{"compound": "BaSiSe₃", "space_group": "No. 12", "method": "r2SCAN+rVV10", "shear modulus μ [GPa]": 14, "tensile modulus [GPa]": 37}
{"compound": "spinel manganese ferrite", "space_group": "No. 227", "method": "r2SCAN+U", "shear modulus μ [GPa]": 65, "tensile modulus [GPa]": 173}
{"compound": "Zn₂Si₂AsP₃", "space_group": "No. 5", "method": "r2SCAN", "shear modulus μ [GPa]": 57, "tensile modulus [GPa]": 141}
{"compound": "Ti3O4", "space_group": "I4/mmm", "method": "r2SCAN", "shear modulus μ [GPa]": 121, "tensile modulus [GPa]": 310}
{"compound": "Fe-Al compound Fe₂Al₃", "space_group": "No. 139", "method": "r2SCAN", "shear modulus μ [GPa]": 101, "tensile modulus [GPa]": 238}
{"compound": "yttrium lead telluride Y₂PbTe", "space_group": "No. 141", "method": "r2SCAN+rVV10", "shear modulus μ [GPa]": 36, "tensile modulus [GPa]": 90}
{"compound": "gamma-triphosphorus pentanitride", "space_group": "No. 44", "method": "r2SCAN", "shear modulus μ [GPa]": 129, "tensile modulus [GPa]": 298}
{"compound": "iron cobalt boride FeCoB", "space_group": "No. 69", "method": "r2SCAN", "shear modulus μ [GPa]": 148, "tensile modulus [GPa]": 375}
{"compound": "copper manganese oxide CuMn₂O₆", "space_group": "No. 162", "method": "r2SCAN+U", "shear modulus μ [GPa]": 76, "tensile modulus [GPa]": 198}
{"compound": "Ti3FeAs2", "space_group": "P21/m", "method": "r2SCAN", "shear modulus μ [GPa]": 82, "tensile modulus [GPa]": 207}
{"compound": "Pb3SiTe4", "space_group": "Pm-3m", "method": "r2SCAN+rVV10", "shear modulus μ [GPa]": 30.5, "tensile modulus [GPa]": 75}
{"compound": "scandium zirconium antimonide ScZrSb", "space_group": "No. 139", "system": "non-spin-polarized", "method": "r2SCAN", "shear modulus μ [GPa]": 38.9, "tensile modulus [GPa]": 103}
{"compound": "sodium gadolinium titanium oxide NaGdTiO₄", "space_group": "No. 57", "method": "r2SCAN+U", "shear modulus μ [GPa]": 53, "tensile modulus [GPa]": 138}
{"compound": "Gd3CuO6", "space_group": "Cmc21", "method": "r2SCAN+U", "shear modulus μ [GPa]": 51, "tensile modulus [GPa]": 135}
{"compound": "U₃O₈(OH)₂", "space_group": "No. 2", "method": "r2SCAN", "shear modulus μ [GPa]": 27, "tensile modulus [GPa]": 70}
{"compound": "Ba3VO6", "space_group": "P-1", "method": "r2SCAN", "shear modulus μ [GPa]": 19, "tensile modulus [GPa]": 50}